Calculations on an O atom (bonded to 2 In and 1 Ga; 2.86 Å from the defect) at an O vacancy holding one H (charge +1; as H on metal; the missing O was bonded to 2 Ga and 1 Zn; nearest metals Ga at 1.8 Å, Zn at 2.0 Å, Ga at 2.8 Å, In at 2.9 Å and In at 3.4 Å) in glassy InGaZnO4 with DFT (r2SCAN) (remark: not checked against measurements; a learned potential made the glass; includes a lasting rearrangement of the glass; without the cell's charged background, about 0.2 eV higher per unit of positive charge; with the core hole its sign may differ) yield an O 1s binding energy shift without final-state effects, relative to the O average in the defect-free film of -0.41 eV and an O 1s BE shift (initial state only, same atom, defective minus pristine) of 0.09 eV.

With DFT (r2SCAN), we obtain for an O atom (bonded to 1 In, 1 Ga and 1 Zn; 3.31 Å from the defect) at an O vacancy (charge +2; the missing O was bonded to 1 In, 1 Ga and 2 Zn; nearest metals Zn at 2.3 Å, Zn at 2.3 Å, Ga at 2.9 Å, Ga at 3.2 Å and In at 3.7 Å) in amorphous indium gallium zinc oxide with an atomic ratio of In:Ga:Zn = 4:2:3 (remark: not checked against measurements; a learned potential made the glass; includes a lasting rearrangement of the glass; without the cell's charged background, about 0.2 eV higher per unit of positive charge; with the core hole its sign may differ) an O 1s binding energy shift without final-state effects, relative to the O average in the defect-free film of -0.01 eV and an O 1s BE shift (initial state only, same atom, defective minus pristine) of 0.49 eV.

Calculations on an O atom (bonded to 2 In and 1 Zn; 3.07 Å from the defect) at an O vacancy holding one H (charge +1; as H on metal; the missing O was bonded to 1 Ga and 2 Zn; nearest metals Zn at 1.7 Å, Zn at 1.8 Å, Ga at 2.6 Å, Zn at 3.1 Å and Ga at 3.2 Å) in amorphous indium gallium zinc oxide with an atomic ratio of In:Ga:Zn = 1:1:2 with DFT (r2SCAN) (remark: not checked against measurements; a learned potential made the glass; without the cell's charged background, about 0.2 eV higher per unit of positive charge; with the core hole its sign may differ) yield an O 1s binding energy shift without final-state effects, relative to the O average in the defect-free film of -0.70 eV and an O 1s BE shift (initial state only, same atom, defective minus pristine) of -0.05 eV.

With DFT (r2SCAN), we obtain for an O atom (bonded to 2 In, 1 Ga and 1 Zn; 3.37 Å from the defect) at an O vacancy (charge 0; the missing O was bonded to 4 In; nearest metals In at 1.9 Å, In at 2.2 Å, In at 2.6 Å, In at 2.7 Å and Zn at 3.2 Å) in amorphous indium gallium zinc oxide with an atomic ratio of In:Ga:Zn = 2:1:1 (remark: not checked against measurements; a learned potential made the glass; with the core hole its sign may differ) an O 1s binding energy shift without final-state effects, relative to the O average in the defect-free film of 0.33 eV and an O 1s BE shift (initial state only, same atom, defective minus pristine) of 0.13 eV.

With DFT (r2SCAN), we obtain for an O atom (bonded to 2 In and 1 Ga; to 3 In and 1 Ga without the defect; 2.47 Å from the defect) at an O vacancy (charge +2; the missing O was bonded to 2 In and 1 Ga; nearest metals In at 2.1 Å, Ga at 2.4 Å, In at 2.8 Å, In at 3.1 Å and In at 3.5 Å) in non-crystalline In-Ga oxide of metal composition In:Ga = 3:1 (remark: not checked against measurements; a learned potential made the glass; includes a lasting rearrangement of the glass; without the cell's charged background, about 0.2 eV higher per unit of positive charge; with the core hole its sign may differ) an O 1s binding energy shift without final-state effects, relative to the O average in the defect-free film of 0.06 eV and an O 1s BE shift (initial state only, same atom, defective minus pristine) of -0.46 eV.

With DFT (r2SCAN), we obtain for an O atom (bonded to 3 Ga; 3.28 Å from the defect) at an O vacancy holding one H (charge -1; as H on metal; the missing O was bonded to 3 Ga; nearest metals Ga at 1.9 Å, Ga at 1.9 Å, Ga at 2.3 Å, Zn at 3.2 Å and Ga at 3.3 Å) in amorphous Ga-Zn oxide (Ga:Zn = 2:1) (remark: not checked against measurements; a learned potential made the glass; metals trap two of the electrons, and in HSE06 such forms are almost never as stable as charge +1; without the cell's charged background, about 0.2 eV higher per unit of positive charge; with the core hole its sign may differ) an O 1s binding energy shift without final-state effects, relative to the O average in the defect-free film of 0.08 eV and an O 1s BE shift (initial state only, same atom, defective minus pristine) of 0.31 eV.

With DFT (r2SCAN), we obtain for an O atom (bonded to 1 In, 1 Ga and 3 Zn; 3.83 Å from the defect) at interstitial H (charge -1; as a hydroxyl; nearest metals Zn at 2.6 Å, Ga at 2.6 Å, Ga at 2.7 Å, In at 3.3 Å and In at 3.3 Å) in amorphous indium gallium zinc oxide with an atomic ratio of In:Ga:Zn = 1:3:2 (remark: not checked against measurements; a learned potential made the glass; metals trap two of the electrons, and in HSE06 such forms are almost never as stable as charge +1; without the cell's charged background, about 0.2 eV higher per unit of positive charge; with the core hole its sign may differ) an O 1s binding energy shift without final-state effects, relative to the O average in the defect-free film of -0.17 eV and an O 1s BE shift (initial state only, same atom, defective minus pristine) of -0.04 eV.

Calculations on an O atom (bonded to 1 In, 1 Ga and 1 Zn; 3.06 Å from the defect) at interstitial H (charge +1; as a hydroxyl; nearest metals Zn at 2.4 Å, Ga at 2.5 Å, In at 2.6 Å, In at 2.9 Å and Ga at 3.0 Å) in amorphous indium gallium zinc oxide with an atomic ratio of In:Ga:Zn = 3:2:1 with DFT (r2SCAN) (remark: not checked against measurements; a learned potential made the glass; without the cell's charged background, about 0.2 eV higher per unit of positive charge; with the core hole its sign may differ) yield an O 1s binding energy shift without final-state effects, relative to the O average in the defect-free film of 0.03 eV and an O 1s BE shift (initial state only, same atom, defective minus pristine) of -0.02 eV.

With DFT (r2SCAN), we obtain for an O atom (bonded to 3 In; 3.97 Å from the defect) at interstitial H (charge +1; as a hydroxyl; nearest metals Ga at 2.4 Å, In at 2.4 Å, Ga at 2.6 Å, Ga at 2.6 Å and In at 2.8 Å) in non-crystalline In-Ga oxide of metal composition In:Ga = 2:1 (remark: not checked against measurements; a learned potential made the glass; includes a lasting rearrangement of the glass; without the cell's charged background, about 0.2 eV higher per unit of positive charge; with the core hole its sign may differ) an O 1s binding energy shift without final-state effects, relative to the O average in the defect-free film of -0.12 eV and an O 1s BE shift (initial state only, same atom, defective minus pristine) of 0.26 eV.

Calculations on an O atom (bonded to 2 In and 2 Zn; 3.74 Å from the defect) at an O vacancy holding one H (charge +1; as H on metal; the missing O was bonded to 2 In and 2 Zn; nearest metals Zn at 1.8 Å, Zn at 2.3 Å, In at 2.5 Å, In at 2.6 Å and Zn at 2.8 Å) in non-crystalline In-Zn oxide of metal composition In:Zn = 1:3 with DFT (r2SCAN) (remark: not checked against measurements; a learned potential made the glass; without the cell's charged background, about 0.2 eV higher per unit of positive charge; with the core hole its sign may differ) yield an O 1s binding energy shift without final-state effects, relative to the O average in the defect-free film of 0.40 eV and an O 1s BE shift (initial state only, same atom, defective minus pristine) of 0.13 eV.

Calculations on an O atom (neighbours In at 2.03 Å (which has 4 O), In at 2.14 Å (4 O), In at 2.17 Å (6 O); 2.0 Å from the defect) at an O vacancy (charge +2; the missing O was bonded to 4 In; nearest metals In at 2.2 Å, In at 2.2 Å, In at 2.7 Å, In at 3.4 Å and In at 3.7 Å) in amorphous indium gallium zinc oxide with an atomic ratio of In:Ga:Zn = 4:1:1 with DFT (r2SCAN) (remark: not checked against measurements; a learned potential made the glass; includes a lasting rearrangement of the glass; without the cell's charged background, about 0.2 eV higher per unit of positive charge; with the core hole its sign may differ) yield an O 1s binding energy shift without final-state effects, relative to the O average in the defect-free film of 0.32 eV and an O 1s BE shift (initial state only, same atom, defective minus pristine) of 0.77 eV.

With DFT (r2SCAN), we obtain for an O atom (bonded to 4 Ga; to 3 Ga without the defect; 3.13 Å from the defect) at an O vacancy holding two H (charge 0; as two H on metals; the missing O was bonded to 3 Ga; nearest metals Ga at 1.8 Å, Ga at 1.8 Å, Ga at 2.5 Å, Ga at 3.1 Å and Ga at 3.5 Å) in glassy Ga2O3 (remark: not checked against measurements; a learned potential made the glass; with the core hole its sign may differ) an O 1s binding energy shift without final-state effects, relative to the O average in the defect-free film of 0.60 eV and an O 1s BE shift (initial state only, same atom, defective minus pristine) of 0.51 eV.

With DFT (r2SCAN), we obtain for an O atom (neighbours Zn at 1.88 Å (which has 4 O), Zn at 1.91 Å (4 O), In at 2.14 Å (6 O)) in amorphous indium gallium zinc oxide with an atomic ratio of In:Ga:Zn = 3:1:2 (quenched sample no. 2, free of defects) (remark: not checked against measurements; a learned potential made the glass) an O 1s binding energy shift without final-state effects, relative to the O average in the defect-free film of -0.16 eV.

With DFT (r2SCAN), we obtain for an O atom (bonded to 5 Zn; 3.94 Å from the defect) at interstitial H (charge -1; as a hydroxyl; nearest metals Ga at 2.4 Å, Zn at 2.5 Å, Zn at 2.5 Å, Zn at 2.6 Å and Zn at 3.0 Å) in non-crystalline Ga-Zn oxide of metal composition Ga:Zn = 1:5 (remark: not checked against measurements; a learned potential made the glass; it may ionize in a larger cell; metals trap two of the electrons, and in HSE06 such forms are almost never as stable as charge +1; includes a lasting rearrangement of the glass; without the cell's charged background, about 0.2 eV higher per unit of positive charge; with the core hole its sign may differ) an O 1s binding energy shift without final-state effects, relative to the O average in the defect-free film of -0.43 eV and an O 1s BE shift (initial state only, same atom, defective minus pristine) of -0.07 eV.